According to DFT-r2SCAN, BeZnS$_2$ (Pmn2$_1$, no. 31) has an elastic constant (C44) of 65.6 GPa, an elastic constant (C55) of 63.0 GPa and an elastic constant (C66) of 32.6 GPa. According to DFT-r2SCAN, NH$_4$LiBeF$_4$ (Pna2$_1$, no. 33) has an elastic constant (C44) of 14.8 GPa, an elastic constant (C55) of 14.8 GPa and an elastic constant (C66) of 20.6 GPa. According to DFT-r2SCAN, Na$_3$Y$_3$B$_4$O$_{12}$ (P6$_3$mc, no. 186) has an elastic constant (C11) of 178 GPa, an elastic constant (C12) of 59.3 GPa, an elastic constant (C13) of 43.4 GPa, an elastic constant (C33) of 105 GPa and an elastic constant (C44) of 29.8 GPa. According to r2SCAN+rVV10 and r2SCAN, K2Hg3Ge2S8 (C2) has an elastic constant (C44) of 12.5 GPa, an elastic constant (C55) of 12.5 GPa, an elastic constant (C66) of 13.1 GPa, an elastic constant (C15) of 2.9 GPa, an elastic constant (C25) of 2.1 GPa and an elastic constant (C35) of 5.3 GPa. According to r2SCAN+U and HSE06, MoSnO$_4$ (I4$_1$md, no. 109) has an elastic constant (C11) of 456 GPa, an elastic constant (C12) of 29.2 GPa, an elastic constant (C13) of 169 GPa, an elastic constant (C33) of 438 GPa, an elastic constant (C44) of 82.8 GPa and an elastic constant (C66) of 39.5 GPa. According to r2SCAN+rVV10 and r2SCAN, TiBa$_4$P$_4$ (P$\bar{4}$3n, no. 218) has an elastic constant (C11) of 81.3 GPa, an elastic constant (C12) of 27.5 GPa and an elastic constant (C44) of 16.3 GPa. At the DFT-r2SCAN level, FeSi-type ruthenium monosilicide shows an elastic constant (C11) of 325 GPa, an elastic constant (C12) of 172 GPa and an elastic constant (C44) of 148 GPa. According to DFT-r2SCAN, Bi$_{14}$O$_{36}$Se$_5$ (C2, no. 5) has an elastic constant (C11) of 134 GPa, an elastic constant (C12) of 52.2 GPa, an elastic constant (C13) of 56.7 GPa, an elastic constant (C22) of 127 GPa, an elastic constant (C23) of 55.0 GPa and an elastic constant (C33) of 106 GPa. At the r2SCAN and HSE06 level, Gd2Ge2O7 (P41212) shows an elastic constant (C11) of 247 GPa, an elastic constant (C12) of 97.3 GPa, an elastic constant (C13) of 81.7 GPa, an elastic constant (C33) of 270 GPa, an elastic constant (C44) of 36.1 GPa and an elastic constant (C66) of 49.9 GPa. At the DFT-r2SCAN level, HgAg$_2$SiSeS$_3$ (Cm, no. 8) shows an elastic constant (C11) of 93.9 GPa, an elastic constant (C12) of 36.5 GPa, an elastic constant (C13) of 51.4 GPa, an elastic constant (C22) of 68.6 GPa, an elastic constant (C23) of 42.2 GPa and an elastic constant (C33) of 69.2 GPa. According to DFT-r2SCAN, GaInSr$_2$O$_5$ (Cmc2$_1$, no. 36) has an elastic constant (C44) of 58.1 GPa, an elastic constant (C55) of 54.3 GPa and an elastic constant (C66) of 68.8 GPa. At the DFT-r2SCAN level, BeSeO$_3$·H$_2$O (P2$_1$2$_1$2$_1$, no. 19) shows an elastic constant (C44) of 37.5 GPa, an elastic constant (C55) of 40.3 GPa and an elastic constant (C66) of 22.6 GPa. According to DFT-r2SCAN, Si$_2$ON$_2$ (disilicon dinitride oxide) (Cmc2$_1$, no. 36) has an elastic constant (C44) of 144 GPa, an elastic constant (C55) of 63.8 GPa and an elastic constant (C66) of 79.4 GPa. At the r2SCAN+rVV10 and r2SCAN level, ZnInGaSe4 (I-4) shows an elastic constant (C11) of 63.7 GPa, an elastic constant (C12) of 39.7 GPa, an elastic constant (C13) of 31.5 GPa, an elastic constant (C33) of 61.8 GPa, an elastic constant (C44) of 30.1 GPa and an elastic constant (C66) of 39.6 GPa. According to DFT-r2SCAN, WTaAgO$_6$ (R3, no. 146) has an elastic constant (C11) of 205 GPa, an elastic constant (C12) of 110 GPa, an elastic constant (C13) of 99.6 GPa, an elastic constant (C33) of 237 GPa, an elastic constant (C44) of 20.0 GPa and an elastic constant (C14) of 23.4 GPa. According to r2SCAN+U and HSE06, LiCaUF8 (I-4) has an elastic constant (C16) of -10.4 GPa. According to DFT-r2SCAN, ordered ZnSn$_{0.5}$Ge$_{0.5}$N$_2$ (I$\bar{4}$, no. 82) has an elastic constant (C11) of 229 GPa, an elastic constant (C12) of 132 GPa, an elastic constant (C13) of 138 GPa, an elastic constant (C33) of 239 GPa, an elastic constant (C44) of 122 GPa and an elastic constant (C66) of 117 GPa. At the DFT-r2SCAN level, LuInO3 (P63cm) shows an elastic constant (C11) of 237 GPa, an elastic constant (C12) of 130 GPa, an elastic constant (C13) of 120 GPa, an elastic constant (C33) of 289 GPa and an elastic constant (C44) of 73.1 GPa. At the r2SCAN+U and HSE06 level, tetragonal BiCoO3 (P4mm) shows an elastic constant (C11) of 183 GPa, an elastic constant (C12) of 96.5 GPa, an elastic constant (C13) of 48.9 GPa, an elastic constant (C33) of 102 GPa, an elastic constant (C44) of 19.9 GPa and an elastic constant (C66) of 92.9 GPa. At the DFT-r2SCAN level, Ca4Al6O13 (I-43m) shows an elastic constant (C11) of 141 GPa, an elastic constant (C12) of 81.3 GPa and an elastic constant (C44) of 39.4 GPa. At the r2SCAN+rVV10 and r2SCAN level, B$_2$S$_2$O$_9$ (C2, no. 5) shows an elastic constant (C11) of 190 GPa, an elastic constant (C12) of 35.6 GPa, an elastic constant (C13) of 17.6 GPa, an elastic constant (C22) of 140 GPa, an elastic constant (C23) of 8.2 GPa and an elastic constant (C33) of 34.4 GPa. According to DFT-r2SCAN, NbCu$_2$KS$_4$ (Ama2, no. 40) has an elastic constant (C44) of 5.9 GPa, an elastic constant (C55) of 8.0 GPa and an elastic constant (C66) of 7.4 GPa. At the DFT-r2SCAN level, LaTaO4 (Cmc21) shows an elastic constant (C44) of 58.6 GPa, an elastic constant (C55) of 105 GPa and an elastic constant (C66) of 57.9 GPa. At the DFT-r2SCAN level, NbO(PO$_4$) (niobyl phosphate) (Pna2$_1$, no. 33) shows an elastic constant (C11) of 202 GPa, an elastic constant (C12) of 43.7 GPa, an elastic constant (C13) of 14.8 GPa, an elastic constant (C22) of 113 GPa, an elastic constant (C23) of 3.7 GPa and an elastic constant (C33) of 105 GPa. According to r2SCAN+rVV10 and r2SCAN, CuGaI4 (I-4) has an elastic constant (C11) of 21.7 GPa, an elastic constant (C12) of 6.3 GPa, an elastic constant (C13) of 13.8 GPa, an elastic constant (C33) of 27.6 GPa, an elastic constant (C44) of 15.8 GPa and an elastic constant (C66) of 9.8 GPa. According to DFT-r2SCAN, GaInSr$_2$S$_5$ (Cmc2$_1$, no. 36) has an elastic constant (C11) of 121 GPa, an elastic constant (C12) of 39.7 GPa, an elastic constant (C13) of 27.3 GPa, an elastic constant (C22) of 50.6 GPa, an elastic constant (C23) of 47.0 GPa and an elastic constant (C33) of 70.3 GPa. At the DFT-r2SCAN level, TiIn$_2$MgO$_6$ (R3, no. 146) shows an elastic constant (C15) of 2.3 GPa. According to DFT-r2SCAN, BiScO$_3$ (bismuth scandate) (R3c, no. 161) has an elastic constant (C11) of 183 GPa, an elastic constant (C12) of 87.4 GPa, an elastic constant (C13) of 31.1 GPa, an elastic constant (C33) of 123 GPa, an elastic constant (C44) of 38.2 GPa and an elastic constant (C14) of 18.9 GPa. According to r2SCAN+rVV10 and r2SCAN, Sr2ZnAs2 (Cmc21) has an elastic constant (C11) of 108 GPa, an elastic constant (C12) of 32.3 GPa, an elastic constant (C13) of 29.9 GPa, an elastic constant (C22) of 73.6 GPa, an elastic constant (C23) of 36.2 GPa and an elastic constant (C33) of 63.2 GPa. According to r2SCAN+U and HSE06, MnZn$_2$F$_6$ (R3, no. 146) has an elastic constant (C11) of 92.0 GPa, an elastic constant (C12) of 47.0 GPa, an elastic constant (C13) of 41.3 GPa, an elastic constant (C33) of 87.0 GPa, an elastic constant (C44) of 28.7 GPa and an elastic constant (C14) of -4.8 GPa. At the r2SCAN+rVV10 and r2SCAN level, ordered Ga$_{0.2}$Al$_{0.8}$Sb (Imm2, no. 44) shows an elastic constant (C11) of 106 GPa, an elastic constant (C12) of 23.1 GPa, an elastic constant (C13) of 42.1 GPa, an elastic constant (C22) of 106 GPa, an elastic constant (C23) of 42.1 GPa and an elastic constant (C33) of 87.3 GPa. At the r2SCAN+rVV10 and r2SCAN level, Cd$_3$Se$_2$S (Cc, no. 9) shows an elastic constant (C11) of 82.3 GPa, an elastic constant (C12) of 47.1 GPa, an elastic constant (C13) of 42.1 GPa, an elastic constant (C22) of 82.2 GPa, an elastic constant (C23) of 42.3 GPa and an elastic constant (C33) of 87.0 GPa.